Within r²SCAN+rVV10, a polar o-phase (Pca21) Hf0.5Zr0.5O2 (011) film with 6 layers of metal ions and vacuum on both sides ((1×2) slab polarized along c, alternating planes of hafnium and zirconium, 1 O²⁻ per 75 Å² cell taken from the negative face and placed on the positive face) (remark: not checked against measurements; the k-mesh can miss a band edge) is found to have a χ (bulk CBM, P⁺ surface) of 1.84 eV and an electron affinity E_vac − EC (bulk EC, surface with negative bound polarization charge) of 1.56 eV.
Within r²SCAN+rVV10, a free-standing (001) film of 6 cation layers cut from polar orthorhombic (Pca21) ZrO2 (polar axis c, 1×2 cell, with 1 × (O²⁻ added on the positive face and O²⁻ taken off on the negative face) per 53 Å² cell) (remark: not checked against measurements; the k-mesh can miss a band edge) is found to have a χ (bulk CBM, P⁺ surface) of 3.01 eV and an electron affinity E_vac − EC (bulk EC, surface with negative bound polarization charge) of 3.61 eV.
Within one-shot HSE06 on r²SCAN+rVV10 orbitals and geometries, an isolated slab of 8 cation layers cleaved from bulk Fm-3m fluorite CeO2 parallel to (110) (1 H2O adsorbed on each surface per 42 Å² cell) (remark: not checked against measurements; sensitive to the arrangement of H; one-shot gaps come out too wide in this compound; the k-mesh can miss a band edge) is found to have a depth of the bulk conduction band minimum below the higher of the two surface vacuum levels of 2.49 eV and an EA (bulk band edge, lower-vacuum-level surface) of 2.45 eV.
a polar o-phase (Pca21) HfO2 (111) film with 3 layers of metal ions and vacuum on both sides (polar axis: c, adsorbates: none) was studied in one-shot HSE06 on r²SCAN+rVV10 orbitals and geometries (remark: not checked against measurements; the k-mesh can miss a band edge), where its χ (bulk CBM, P⁺ surface) equals 1.34 eV and its electron affinity E_vac − EC (bulk EC, surface with negative bound polarization charge) equals 2.53 eV.
an isolated TiO2(112) slab of 6 cation layers cleaved from bulk anatase (I41/amd) (2 N substituted for 3 O, 1× per 29 Å² surface cell on each side) was studied in r²SCAN+rVV10 (remark: not checked against measurements; the k-mesh can miss a band edge), where its bulk-referenced electron affinity (average of the two surfaces) equals 4.56 eV.
an unsupported (0001) slab of corundum-type α-Al2O3 (space group R-3c) containing 12 cation layers (bare slab, Miller indices for a 4.8 × 4.8 × 13.0 Å cell) was studied in r²SCAN+rVV10 (remark: not checked against measurements; the k-mesh can miss a band edge), where its bulk-referenced electron affinity (average of the two surfaces) equals -0.46 eV.
an unsupported (-201) thin film of β-phase (C2/m) Ga2O3 with a thickness of 6 cation layers (indices referred to a 12.2 × 3.0 × 5.8 Å cell, in-plane lattice parameters optimized, as-cut areas used, clean surfaces) was studied in one-shot HSE06 on r²SCAN+rVV10 orbitals and geometries (remark: not checked against measurements; the k-mesh can miss a band edge), where its bulk-referenced electron affinity (average of the two surfaces) equals 5.02 eV.
Within r²SCAN+rVV10, a free-standing (210) film of 11 cation layers cut from rock salt (Fm-3m) MgO (bare) (remark: not checked against measurements; the k-mesh can miss a band edge) is found to have a bulk-referenced electron affinity (average of the two surfaces) of -0.07 eV.
Within HSE06 on r²SCAN+rVV10 geometries, a substrate-free film of 9 cation planes cut parallel to (110) from a halite-type ZnO crystal (Fm-3m) (nothing adsorbed on either face) (remark: not checked against measurements; the k-mesh can miss a band edge) is found to have a bulk-referenced electron affinity (average of the two surfaces) of 3.40 eV.
a free-standing (110) film of 12 cation layers cut from zinc blende (F-43m) AlN (bare slab, Miller indices for a 4.4 × 4.4 × 4.4 Å cell) was studied in one-shot HSE06 on r²SCAN+rVV10 orbitals and geometries (remark: not checked against measurements; the k-mesh can miss a band edge), where its bulk-referenced electron affinity (average of the two surfaces) equals 2.54 eV.